Crystal & Space group & Case & Method & Remark & Result \\
\hline
Mn₂YO₆ & P3̄1m, trigonal & - & r2SCAN & - & density of electronic states g(E) within roughly 0.4 eV on either side of the Fermi level 0.418 states/eV per atom; electron spin polarization in an energy window around EF 98.83 %; largest atomic spin magnetic moment 2.422 Bohr magnetons \\
SnZr₄Se₅Te₅ & P3m1, trigonal & P substitutional on Se (site 5 of 5), substitution level 1/20 & r2SCAN & - & density of electronic states g(E) within roughly 0.4 eV on either side of the Fermi level 0.212 states/eV per atom \\
hcp Ru & P63/mmc & - & optPBE-vdW & - & density of electronic states g(E) within roughly 0.4 eV on either side of the Fermi level 0.817 states/eV per atom \\
Zr₇Hf₂ & P6̄2m, hexagonal & - & PBEsol & - & density of electronic states g(E) within roughly 0.4 eV on either side of the Fermi level 1.128 states/eV per atom \\
SnGaZr₄C₂ & P6̄m2, hexagonal & neutral Zr-on-Ga antisite, simulation box of 32 atoms & HISS & - & density of electronic states g(E) within roughly 0.4 eV on either side of the Fermi level 0.350 states/eV per atom \\
CoHf₃ & Pm3̄n, cubic & - & BEEF-vdW & - & density of electronic states g(E) within roughly 0.4 eV on either side of the Fermi level 1.378 states/eV per atom \\
Ti2V2Si2C & Cm & - & SG4 & - & density of electronic states g(E) within roughly 0.4 eV on either side of the Fermi level 0.677 states/eV per atom \\
triniobium octabromide & - & neutral vacant Nb site in a sheet, simulation box of 33 atoms & r2SCAN & doubtful: the average over energy may be far from the value at the Fermi level itself, and can even change the other way & density of electronic states g(E) within roughly 0.4 eV on either side of the Fermi level 0.264 states/eV per atom \\
MoNbS₂Se₂ & C2/m, monoclinic & - & vdW-DF-cx & - & density of electronic states g(E) within roughly 0.4 eV on either side of the Fermi level 0.559 states/eV per atom \\
marcasite-type ruthenium dinitride & - & - & r2SCAN & - & density of electronic states g(E) within roughly 0.4 eV on either side of the Fermi level 0.437 states/eV per atom \\
HfSc₄N₅ & Immm, orthorhombic & - & r2SCAN+SOC & - & density of electronic states g(E) within roughly 0.4 eV on either side of the Fermi level 0.139 states/eV per atom \\
hexagonal close-packed titanium & - & substitutional Fe dopant, substitution level 1/36 & r2SCAN & - & density of electronic states g(E) within roughly 0.4 eV on either side of the Fermi level 1.138 states/eV per atom; electron spin polarization in an energy window around EF 0.95 %; total magnetic moment per cell 4.484 Bohr magnetons; largest atomic spin magnetic moment 3.053 Bohr magnetons \\
NiZr₄Ge & I422, tetragonal & Sb substitutional on Ge, substitution level 1/4 & AM05 & - & density of electronic states g(E) within roughly 0.4 eV on either side of the Fermi level 1.146 states/eV per atom \\
ZnFeNb₂ & Cmmm, orthorhombic & - & PBEsol & - & density of electronic states g(E) within roughly 0.4 eV on either side of the Fermi level 0.919 states/eV per atom \\
Zn₃AgLa₄ & P4/mmm, tetragonal & - & HSE06 & - & density of electronic states g(E) within roughly 0.4 eV on either side of the Fermi level 0.777 states/eV per atom \\
SnAg₂Au₉ & P4/mmm, tetragonal & - & HSE06 & - & density of electronic states g(E) within roughly 0.4 eV on either side of the Fermi level 0.276 states/eV per atom \\
GaZnCu₂Y₄ & R3̄m, rhombohedral & neutral vacant Y site (next to 4 Cu, 3 Ga and 1 Zn), simulation box of 32 atoms & r2SCAN+SOC & - & density of electronic states g(E) within roughly 0.4 eV on either side of the Fermi level 0.691 states/eV per atom \\
Cu₃RhMg₄ & P4/mmm, tetragonal & neutral Rh-on-Cu antisite (site 1 of 3), simulation box of 32 atoms & vdW-DF2 & - & density of electronic states g(E) within roughly 0.4 eV on either side of the Fermi level 0.390 states/eV per atom \\
SrPdNiZn & R3m & neutral Pd-on-Ni antisite, 32-atom cell & optPBE-vdW & - & density of electronic states g(E) within roughly 0.4 eV on either side of the Fermi level 0.493 states/eV per atom \\
Ni2ZrGe2 & P4/nmm & Al substituting for Ge (5-fold site), 1 in 16 & HSE06 & doubtful: it relaxed to a cell whose proportions differ from the given one's by over 8% & density of electronic states g(E) within roughly 0.4 eV on either side of the Fermi level 0.341 states/eV per atom \\
Al₃Au₂Y₃ & P6̄2m, hexagonal & Pt substitutional on Au, doped with 16.7% platinum & PBEsol & - & density of electronic states g(E) within roughly 0.4 eV on either side of the Fermi level 0.622 states/eV per atom \\
SnAuSb₂ & I4̄2d, tetragonal & neutral vacant Sb site, simulation box of 32 atoms & PBEsol & - & density of electronic states g(E) within roughly 0.4 eV on either side of the Fermi level 0.509 states/eV per atom \\
Ga₂AuPt & P3̄m1, trigonal & Si substitutional on Ga, doped with 8.33% silicon & HSE06 & - & density of electronic states g(E) within roughly 0.4 eV on either side of the Fermi level 0.304 states/eV per atom \\
PdZrMg & P31m, trigonal & neutral Pd-on-Mg antisite, simulation box of 27 atoms & r2SCAN & - & density of electronic states g(E) within roughly 0.4 eV on either side of the Fermi level 0.775 states/eV per atom \\